Calculated properties

compound  case  theory  remark  result
the aqueous oxidation of the Si-Si bond of SiF-Si at a corner of a ten-atom cage cut from silicon and capped with H, as on a (111) face (a cluster model of silicon) by peracetic acid  3 further explicit waters, etchant at 1 mol/L, multistep oxidation  LC-ωPBE-D3(BJ)/SMD//B3LYP-D4  this method missed its lab check; the change with temperature is unreliable  log10 of the Eyring rate per bond in s⁻¹ (80 °C, 1 mol/L of etchant) -4.1
the aqueous cleavage of the Sb-O bond of Sb(OH)2-OSb(OH)2 (a cluster model of the native oxide of a III-V compound of Sb) by acid hydrolysis with H3O⁺  3 further explicit waters, etchant at 1 mol/L, associative path  ωB97M-V/C-PCM//B3LYP-D4  this method missed its lab check; the change with temperature is unreliable; probably too high, as the hydronium must stay beside the bond  log10 of the Eyring rate per bond in s⁻¹ (80 °C, 1 mol/L of etchant) 6.1; log10 of the Eyring rate per bond in s⁻¹ (160 °C, 1 mol/L of etchant) 5.4
aqueous cleavage of the Si-O bond of Si(SiH3)3-OH (a cluster model of silicon) by F⁻  3 additional explicit water molecules, 1 M etchant, associative mechanism  ωB97M-V/C-PCM//B3LYP-D4  this method missed its lab check; the change with temperature is unreliable  log10 of the Eyring rate per bond in s⁻¹ (80 °C, 1 mol/L of etchant) -0.1
the aqueous cleavage of the Si-P bond of SiH2(OH)-PH2 (a cluster model of phosphorus-doped silicon) by water  3 further explicit waters, in pure water, associative path  PBE0-D3(BJ)/SMD//B3LYP-D4  this method missed its lab check; the change with temperature is unreliable  log10 of the Eyring rate per bond in s⁻¹ (80 °C, in pure water) -1.5; log10 of the Eyring rate per bond in s⁻¹ (160 °C, in pure water) -0.2
the aqueous cleavage of the Ga-O bond of [Ga(OH)3-OSi(OH)3]⁻ (a cluster model of a silicate of Ga) by HCl  3 further explicit waters, etchant at 1 mol/L, its parts already together, a path on which the metal first binds the new group  LC-ωPBE-D3(BJ)/SMD//B3LYP-D4  this method missed its lab check; the change with temperature is unreliable; the metal has fewer neighbors than in many solids, so may react far more easily than its film; the metal may hold too few waters; ωB97M-V's barriers on metals are below measured ones; forms with a further bridge, which can be much lower, were left out  log10 of the Eyring rate per bond in s⁻¹ (80 °C, 1 mol/L of preassociated etchant) 6.1
Ge–Si bond oxidation in GeH₂(OH)-SiH₃ (SiGe cluster model) by aqueous H₂O₂  with 3 extra water molecules treated explicitly, 1 mol L⁻¹ etchant, oxidation via a multistep mechanism  PBE0-D3(BJ)/SMD//B3LYP-D4  this method missed its lab check; the change with temperature is unreliable; ωB97M-V's barriers for Ge and SiGe are far above those from measured etch rates  log10 of the Eyring rate per bond in s⁻¹ (80 °C, 1 mol/L of etchant) -1.6
the aqueous cleavage of the Si-O bond of Si(OH)3-OSiF3 (a cluster model of SiO2) by H3PO4  3 further explicit waters, etchant at 1 mol/L, associative path  ωB97M-V/C-PCM//B3LYP-D4  this method missed its lab check; the change with temperature is unreliable  log10 of the Eyring rate per bond in s⁻¹ (80 °C, 1 mol/L of etchant) 1.0; log10 of the Eyring rate per bond in s⁻¹ (160 °C, 1 mol/L of etchant) 1.1
aqueous cleavage of the Si-Si bond of SiF-Si at a corner of a ten-atom cage cut from silicon and capped with H, as on a (111) face (a cluster model of silicon) by water  associative mechanism, in pure water, 3 extra water molecules treated explicitly  ωB97M-V/C-PCM//B3LYP-D4  this method missed its lab check; the change with temperature is unreliable; a lower path may exist  log10 of the Eyring rate per bond in s⁻¹ (80 °C, in pure water) -5.2; log10 of the Eyring rate per bond in s⁻¹ (160 °C, in pure water) -3.3
aqueous reaction between the NH₂O⁻ anion and Si(OH)₃-CH₂SiH₃ (a cluster analogue of SiC or SiCO) that breaks the Si–C linkage  3 additional explicit water molecules, 1 M etchant, associative mechanism  LC-ωPBE-D3(BJ)/SMD//B3LYP-D4  this method missed its lab check; the change with temperature is unreliable; B3LYP-D4 and ωB97M-V disagree, so the saddle may be misplaced  log10 of the Eyring rate per bond in s⁻¹ (80 °C, 1 mol/L of etchant) -8.1
Si–Si cleavage step in silicon wet etching by aqueous HF with H₃O⁺ (cluster model SiH₂(SiH₃)-SiH₃)  3 extra explicit H2O, [preassociated etchant] = 1 M, direct route, no adduct  DLPNO-CCSD(T)/CBS//B3LYP-D4 plus ωB97M-V/SMD solvation  this method missed its lab check; the change with temperature is unreliable  log10 of the Eyring rate per bond in s⁻¹ (80 °C, 1 mol/L of preassociated etchant) -10.9
aqueous cleavage of the Al-O bond of [Al(OH)3-OSi(OH)3]⁻ (a cluster model of a silicate of Al) by water  hydrolysis in pure H₂O, 3 explicit waters in addition to the reactants  ωB97M-V/C-PCM//B3LYP-D4  this method missed its lab check; the change with temperature is unreliable; the metal has fewer neighbors than in many solids, so may react far more easily than its film; the metal may hold too few waters; ωB97M-V's barriers on metals are below measured ones; forms with a further bridge, which can be much lower, were left out  log10 of the Eyring rate per bond in s⁻¹ (80 °C, in pure water) 1.8; log10 of the Eyring rate per bond in s⁻¹ (160 °C, in pure water) 1.9
the aqueous cleavage of the Si-O bond of Si(OH)-O at a corner of the cube Si8O12, whose other corners bear H (a cluster model of SiO2) by HF with H3O⁺  3 further explicit waters, etchant at 1 mol/L, its parts already together, associative path  r2SCAN-D4/SMD//B3LYP-D4  this method missed its lab check; the change with temperature is unreliable  log10 of the Eyring rate per bond in s⁻¹ (80 °C, 1 mol/L of preassociated etchant) -1.4
NH₄⁺-assisted cleavage by F⁻ of the Si–O bond in a Si(OH)₂F-OSi(OH)₃ cluster representing SiO₂ in water  associative reaction path, 1 M etchant as a preformed complex, 3 added explicit waters  r2SCAN-D4/SMD//B3LYP-D4  this method missed its lab check; the change with temperature is unreliable  log10 of the Eyring rate per bond in s⁻¹ (80 °C, 1 mol/L of preassociated etchant) 4.3
the aqueous cleavage of the Si-O bond of Si(OSiH3)(OH)2-OSiH3 (a cluster model of SiO2) by NH3  3 further explicit waters, etchant at 1 mol/L, associative path  ωB97M-V/C-PCM//B3LYP-D4  this method missed its lab check; the change with temperature is unreliable  log10 of the Eyring rate per bond in s⁻¹ (80 °C, 1 mol/L of etchant) -8.6
the aqueous cleavage of the W-O bond of WO2(OH)-OWO2OH (a cluster model of WO3) by HO2⁻ (keeping its O-O bond)  3 further explicit waters, etchant at 1 mol/L, a path on which the metal first binds the new group  LC-ωPBE-D3(BJ)/SMD//B3LYP-D4  this method missed its lab check; the change with temperature is unreliable; rough, as its top isn't a saddle; the metal has fewer neighbors than in many solids, so may react far more easily than its film; the metal may hold too few waters; ωB97M-V's barriers on metals are below measured ones; forms with a further bridge, which can be much lower, were left out  log10 of the Eyring rate per bond in s⁻¹ (80 °C, 1 mol/L of etchant) 8.3
the aqueous cleavage of the Si-N bond of Si(CH3)2(NH2)-NHSiH3 (a cluster model of SiCN) by water (helped by H3PO4)  3 further explicit waters, etchant at 1 mol/L, associative path  PBE0-D3(BJ)/SMD//B3LYP-D4  this method missed its lab check; the change with temperature is unreliable; ωB97M-V's Si-N barriers are far below those from measured etch rates  log10 of the Eyring rate per bond in s⁻¹ (80 °C, 1 mol/L of etchant) 6.2; log10 of the Eyring rate per bond in s⁻¹ (160 °C, 1 mol/L of etchant) 7.2
the aqueous cleavage of the Ge-Si bond of Ge(OSiH3)2(SiH3)-SiH3 (a cluster model of SiGe under its native oxide) by water  3 further explicit waters, in pure water, direct path with no adduct  LC-ωPBE-D3(BJ)/SMD//B3LYP-D4  this method missed its lab check; the change with temperature is unreliable; ωB97M-V's barriers for Ge and SiGe are far above those from measured etch rates  log10 of the Eyring rate per bond in s⁻¹ (80 °C, in pure water) -13.2; log10 of the Eyring rate per bond in s⁻¹ (160 °C, in pure water) -10.0
cleavage of the P–F bond of [PH(O)₂-F]⁻ by OH⁻ in water  3 extra explicit H2O, [etchant] = 1 M, direct route, no adduct  DLPNO-CCSD(T)/CBS//B3LYP-D4 plus ωB97M-V/SMD solvation  this method missed its lab check; the change with temperature is unreliable; continuum solvation is poor at so high a charge  log10 of the Eyring rate per bond in s⁻¹ (80 °C, 1 mol/L of etchant) -1.9
Ge-Si bond breaking by NH₂O⁻(aq) in SiGe modeled as a GeH₂(SiH₃)-SiH₃ cluster  3 extra explicit H2O, [etchant] = 1 M, direct route, no adduct  PBE0-D3(BJ)/SMD//B3LYP-D4  this method missed its lab check; the change with temperature is unreliable; ωB97M-V's barriers for Ge and SiGe are far above those from measured etch rates  log10 of the Eyring rate per bond in s⁻¹ (80 °C, 1 mol/L of etchant) -8.3
Si–Si bond cleavage by aqueous OH⁻ at the (100)-like SiF₂-Si edge site of the H-terminated Si10 cage cluster  3 additional explicit water molecules, 1 M etchant, associative mechanism  LC-ωPBE-D3(BJ)/SMD//B3LYP-D4  this method missed its lab check; the change with temperature is unreliable; rough, as its top isn't a saddle  log10 of the Eyring rate per bond in s⁻¹ (80 °C, 1 mol/L of etchant) 4.8
reaction of NH₂OH, via its O atom, with the In₂O₃ cluster model In(OH)₂(H₂O)-OIn(OH)₂(H₂O) that breaks the In–O bond in aqueous solution  plus 3 explicit H2O, etchant conc. 1 M, route beginning with attachment of the incoming group to the metal  r2SCAN-D4/SMD//B3LYP-D4  this method missed its lab check; the change with temperature is unreliable; the metal has fewer neighbors than in many solids, so may react far more easily than its film; the metal may hold too few waters; ωB97M-V's barriers on metals are below measured ones; forms with a further bridge, which can be much lower, were left out  log10 of the Eyring rate per bond in s⁻¹ (80 °C, 1 mol/L of etchant) 5.9
scission of the Si–N bond in a corner Si(NH₂)-NH moiety of the Si₄(NH)₆ cage, a molecular model of silicon nitride with H substituents at the remaining corners, by aqueous OH⁻  3 additional explicit water molecules, 1 M etchant, associative mechanism  PBE0-D3(BJ)/SMD//B3LYP-D4  this method missed its lab check; the change with temperature is unreliable; ωB97M-V's Si-N barriers are far below those from measured etch rates  log10 of the Eyring rate per bond in s⁻¹ (80 °C, 1 mol/L of etchant) 3.1
the aqueous cleavage of the Si-Si bond of Si(SiH3)(CH3)(OH)-SiH3 (a cluster model of silicon with carbon) by OH⁻  3 further explicit waters, etchant at 1 mol/L, associative path  PBE0-D3(BJ)/SMD//B3LYP-D4  this method missed its lab check; the change with temperature is unreliable; B3LYP-D4 and ωB97M-V disagree, so the saddle may be misplaced  log10 of the Eyring rate per bond in s⁻¹ (80 °C, 1 mol/L of etchant) 3.2
oxidation of the Si–C bond in Si(OSiH₃)₃-CH₃ (a cluster model of a low-k organosilicate dielectric) by aqueous H₂SO₅  extra explicit H2O: 3, etchant: 1 M and preassociated, oxidation: multistep  LC-ωPBE-D3(BJ)/SMD//B3LYP-D4  this method missed its lab check; the change with temperature is unreliable  log10 of the Eyring rate per bond in s⁻¹ (80 °C, 1 mol/L of preassociated etchant) -17.2; log10 of the Eyring rate per bond in s⁻¹ (130 °C, 1 mol/L of preassociated etchant) -14.8